An O atom (bonded to 2 In and 1 Ga; 3.44 Å from the defect) at interstitial H (charge -1; as H on metal; nearest metals Zn at 1.7 Å, Ga at 1.7 Å, Ga at 3.1 Å, In at 3.4 Å and In at 3.4 Å) in amorphous InGaZnO4 (a-InGaZnO4) was studied in r²SCAN (remark: such values missed their lab check; a learned potential made the glass; usually not the lowest form at this charge; includes a lasting rearrangement of the glass), where its ¹⁷O quadrupolar coupling constant C_Q equals 5.65 MHz and its quadrupolar asymmetry parameter η_Q equals 0.22.